gas-phase dissociative electron attachment e⁻ + TiCp(NH2) → Ti(NH2)⁻ + Cp by r2SCAN-D4//ωB97X-D3(BJ) (remark: not checked against measurements) → thermochemical reaction threshold ΔE(0 K) 3.77 eV
gas-phase dissociative electron attachment e⁻ + Ga(allyl)Me → Ga(allyl) + CH3⁻ by r2SCAN-D4//ωB97X-D3(BJ) (remark: not checked against measurements) → thermochemical reaction threshold ΔE(0 K) 1.24 eV
gas-phase dissociative ionization e⁻ + VO(OiPr)3 → VO(OiPr)2 + OiPr⁺ (rearranged) + 2 e⁻ by r2SCAN-D4//ωB97X-D3(BJ) (remark: not checked against measurements) → thermochemical reaction threshold ΔE(0 K) 9.61 eV
gas-phase dissociative electron attachment e⁻ + Hf(NMe2)3(NEtMe) → Hf(NMe2)2(NEtMe) + NMe2⁻ by B2GP-PLYP-D3(BJ)//ωB97X-D3(BJ) (remark: not checked against measurements) → thermochemical reaction threshold ΔE(0 K) 3.76 eV
gas-phase dissociative ionization e⁻ + BMe2(OEt) → BMe(OEt)⁺ + CH3 + 2 e⁻ by B2GP-PLYP-D3(BJ)//ωB97X-D3(BJ) (remark: not checked against measurements) → thermochemical reaction threshold ΔE(0 K) 9.76 eV
gas-phase ion-pair formation e⁻ + BH2(NEt2) → BH2⁻ + NEt2⁺ (rearranged) + e⁻ by ωB97M-V//ωB97X-D3(BJ) (remark: not checked against measurements; a ground state's spin is unsure) → thermochemical reaction threshold ΔE(0 K) 10.45 eV
process TiHCl2(g) + e⁻ → TiHCl(g) + Cl⁺(g) + 2e⁻ by ωB97M-V//ωB97X-D3(BJ) (remark: not checked against measurements) → thermochemical reaction threshold ΔE(0 K) 17.57 eV
gas-phase dissociative electron attachment e⁻ + InBr3(OMe2) → InBr2(OMe2)⁻ + Br by PBE0-D3(BJ)//ωB97X-D3(BJ) (remark: not checked against measurements) → thermochemical reaction threshold ΔE(0 K) 0.54 eV